Ga2Pt3Sr in No. 191 by r²SCAN => E_form -0.95 eV/atom
Rb3SrLa3Se7 in R3m by r2SCAN+rVV10 => theoretical band-gap energy 1.60 eV
AlCTaTi in No. 186 by GGA-PBE => theoretical band-gap energy 0.00 eV
Hf3Lu4N4S6 in No. 6 by GGA-PBEsol => density 8.24 g/cm^3